Within r2SCAN, the recoil ejection of H from the surface of clean Ge(100)-p(2×2) buckled-dimer surface after addition of 1.6 HF per nm² (primary knock-on atom H, 0.15 Å deeper than the outermost atom, 1 H–Ge bond to the slab, directed along the normal toward vacuum, 1.28 nm² cell, 0 K) is found to have a length of its H-Ge bond to the surface (before the kick) of 1.54 Å and a Bader charge of the kicked H (before the kick) of -0.25 e.